{"formula": "CrPdO₄", "sg": "I4₁md, tetragonal", "xc": "DFT (r2SCAN)", "plasma frequency [eV]": 1.23, "rms Fermi velocity [×10⁵ m/s]": 1.74, "resistivity times mean free path [×10⁻¹⁶ Ω m²]": 58.9, "lowest plasma frequency [eV]": 1.16, "highest plasma frequency [eV]": 1.26, "resistivity times mean free path along best axis [×10⁻¹⁶ Ω m²]": 57.5}
{"formula": "NaMgBO3", "sg": "C2/c", "xc": "r²SCAN shifted to the HSE06 gap", "refractive index at 589 nm (at 34° from c)": 1.57, "refractive index at 589 nm (along b)": 1.62, "refractive index at 589 nm (at 24° from a)": 1.63}
{"formula": "Ni₄TiSc₂Si₄", "sg": "Immm, orthorhombic", "xc": "DFT (r2SCAN)", "nearest neighbours (Ni–Si) [Å]": 2.30, "nearest neighbours (Ti–Si) [Å]": 2.67, "nearest neighbours (Sc–Ni) [Å]": 2.76}
{"formula": "PdRuLiSi", "sg": "F-43m, cubic", "xc": "DFT (r2SCAN)", "states at the Fermi level per eV per atom of its element (Ru 4d)": 0.67, "states at the Fermi level per eV per atom of its element (Pd 4d)": 0.14, "states at the Fermi level per eV per atom of its element (Si 3p)": 0.14}